When Ni3SiC (Pm-3m) is calculated with r2SCAN, the atomic volume is 10.3 Å^3/atom.
We ran PBEsol on CaNi$_3$O$_6$ (C2/m, no. 12) (compare: mixture) and found that its DFT energy gap at the PBEsol level is 0.00 eV.
We ran GW (G0W0 from r²SCAN) on KInI$_2$ (P4/mmm, no. 123) (start: r²SCAN) and found that its theoretical electronic band gap is 2.95 eV.
When elemental silver is calculated with PBE, the E$_{form}$ is 0.00 eV/atom.
When NiBe$_5$ (F$\bar{4}$3m, no. 216) is calculated with r2SCAN, the theoretical electronic band gap is 0.00 eV.
When MgZn2-type YTc$_2$ is calculated with r2SCAN, the E$_{form}$ is -0.17 eV/atom.
We ran PBEsol on Mn5Si3-type Zr$_5$Si$_3$ and found that its mass density is 5.98 g/cc and its density of states at the Fermi level is 0.39 per eV per atom. Measurements on it find a density of 5.99 g/cm³.
When YScNi4 (F-43m) is calculated with r2SCAN, the mass density is 7.17 g/cc, the ΔE vs. competing phases is 13 meV atom⁻¹, the E$_{coh}$ per atom is 4.88 eV/atom and the density of states at the Fermi level is 0.50 per eV per atom.
We ran r2SCAN on ordered PdIn$_{0.5}$Ga$_{0.5}$ (P6$_3$/mmc, no. 194) and found that its net magnetization is 0.00 μB per atom.
When GdOs$_2$B$_2$ (Fddd, no. 70) is calculated with r2SCAN, the atomic volume is 14.7 Å^3/atom.
When Bi$_2$Hg$_2$Te$_3$ (P$\bar{3}$m1, no. 164) is calculated with r²SCAN+rVV10, the bulk elastic modulus is 26 GPa.
When ScSiSe$_3$ (P$\bar{3}$1m, no. 162) is calculated with r²SCAN+rVV10, the mass density is 4.22 g/cc, the ΔE vs. competing phases is 1 meV atom⁻¹ and the E$_{coh}$ per atom is 4.64 eV/atom.
We ran r2SCAN on RhCuZn$_2$ (P4/mmm, no. 123) and found that its atomic volume is 12.9 Å^3/atom.
When Ba$_4$Cu$_3$ReO$_{12}$ (R$\bar{3}$m, no. 166) is calculated with r2SCAN, the atomic volume is 13.4 Å^3/atom.
We ran r²SCAN+rVV10 on CsCrICl$_2$ (Fmmm, no. 69) and found that its atomic volume is 30.6 Å^3/atom.
We ran HSE06 on RbSc$_2$Cl$_2$F$_5$ (I4/mmm, no. 139) and found that its theoretical smallest direct gap is 5.06 eV.